GdCoB4 (space group Pbam) was studied in PBE+U, where its net magnetic moment μ equals 1.16 μ_B/atom.
Within SevenNet-0 (machine-learned potential), InGaAl2N4 (space group Pm, monoclinic) (+2.25% biaxial (010) strain at constant perpendicular cell length) is found to have an energy relative to the unstrained structure of 15.58 meV atom⁻¹ and a mean biaxial stress (tension positive) of 8.643 GPa.
CrO3 (space group Ama2, orthorhombic) was studied in PBE+D3(BJ), where its lowest zone-center optical phonon frequency (negative if imaginary) equals 74.17 1/cm and its average high-frequency dielectric constant equals 4.173.
SnSi3O8 (space group C2, monoclinic) was studied in LDA, where its V/N equals 12.7 Å3/atom.
A 2D form of Mg2Cd2I5Cl3 (strained +2% along both in-plane axes) was studied in HSE, where its VBM depth below vacuum equals 6.89 eV.
VCr3Si4 (space group R3, rhombohedral) (biaxially strained by +0.8% in the (0001) plane) was studied in GGA-PBEsol, where its V/N equals 12.2 Å3/atom.
Ga7CCl12 (space group R-3, rhombohedral) was studied in PET-MAD-S 1.6 (machine-learned potential), where its ΔEf equals -0.75 eV atom⁻¹.
Within MACE-MPA-0 (machine-learned potential), MgGeSi2O6 (space group R3, rhombohedral) (remark: doubtful: it relaxed to a cell whose proportions differ from the given one's by over 8%) is found to have a ΔEf of -2.44 eV atom⁻¹.
Within HSE06@PBE, HfSiO4 (space group F-43m, cubic) (+2% biaxial (111) strain at constant perpendicular cell length) is found to have a calculated minimum direct band gap of 6.291 eV.
Within PBE+U, Ag5FeO4 (space group Aea2) is found to have a V/N of 15.4 Å3/atom.
Within GGA-PBEsol, MgCdSSe (space group P3m1, trigonal) is found to have a static dielectric constant of 8.3.
Mg3ZnSeTe3 (space group R3m, rhombohedral) was studied in AM05, where its reciprocal of the direction-averaged inverse hole effective mass equals 0.381 m₀.